Computed values

OH-terminated α-cristobalite SiO₂(101) with 4.9 single Si-OH groups per nm², band of the rock of CH2 bonded to C and Si (mixed with the rock of CH3 bonded to C; rock of CH2 bonded to two C; one mode per cell) at the reacting site after the step O-H* + Si(nPr)Cl3 → O-Si(nPr)Cl2* + HCl, cell covering 1.6 square nanometres
functional: r²SCAN+rVV10
remark: such values missed their lab check in r2SCAN+rVV10; the product may have lower forms
harmonic wavenumber: 819 cm-1
harmonic wavenumber with D in place of H: 613 cm-1

H at an interstitial site in low-density amorphous InGaZnO₄, ρ = 4.75 g cm⁻³, q = -1, hydroxyl, d(O–In) = 2.11, 2.62 Å, d(O–Zn) = 2.17 Å, d(H···O) = 2.54 Å to the next O
functional: r2SCAN
remark: a learned potential made the glass; this method's wavenumbers just missed their lab check
harmonic O-H stretch wavenumber: 3729 cm-1
O-H bond length: 0.968 Å
Bader charge of H: 0.57 e

yttrium and fluorine co-doped monoclinic ZrO₂ (P21/c) with cation-site and anion-site dopant fractions of 6.25% and 3.12% respectively, zero stress, one Zr₃₀Y₂O₆₂F₂ special quasirandom structure (SQS)
functional: r²SCAN+rVV10
remark: not checked against measurements
mean optical permittivity: 4.76

isolated neutral Zn–Au diatomic system, lowest-energy electronic solution found, classical scattering integral over the repulsive part of the pair potential, energy as E_CM
functional: scalar-relativistic PBE0
remark: not checked against measurements
momentum-transfer cross section (at 100 eV): 4.67 Å²
momentum-transfer cross section (at 300 eV): 3.00 Å²
momentum-transfer cross section (at 1000 eV): 1.69 Å²
momentum-transfer cross section (at 3000 eV): 0.947 Å²

amorphous-phase Ga₂O₃, O atom (bonded to 3 Ga at 1.83 to 1.96 Å), no defects, quench #3
functional: LAK on r²SCAN geometries
remark: such values missed their lab check; a learned potential made the glass
quadrupole coupling C_Q of ¹⁷O: 5.40 MHz

AlN(10-10) slab with a single H adsorbed on every top-layer N and a single NH₂ on every top-layer Al, band of the antisymmetric Al-N stretch of NH bonded to three Al (mixed with the skeletal bend at NH bonded to three Al; one mode per cell) at the reacting site after the step N-H* + HfCl4 → N-HfCl3* + HCl, cell covering 0.9 square nanometres
functional: r²SCAN+rVV10
remark: noisy force constants; the product may have lower forms; less sure, as it couples to atoms that were held
share of the named motion in the band: 53 %

the reaction N2H4* → NH2NH* + H* on Ir(111) precovered with 3.9 NH per nm², 1.03 nm² cell
functional: rev-vdW-DF2
remark: the layer has a lower arrangement that the search missed; the search may have missed a lower arrangement of the layer
N-H distance in the transition state (breaking bond): 1.44 Å
magnitude of the transition state's imaginary frequency (rigid slab): 1143 cm-1
net Bader charge on the adsorbate in the transition state: 0.01 e
zero-point correction to the forward barrier: -0.20 eV

wz-AlN:Ca,Ti with 8.33% Ca and 8.33% Ti as percentages of all cation sites, (0001) film, equibiaxial strain -2%, one SQS realization, cell contents Al₄₀Ca₄Ti₄N₄₈
functional: r²SCAN+rVV10
remark: the same calculation in HSE06 missed its lab check
computed band gap (counting any defect levels): 1.98 eV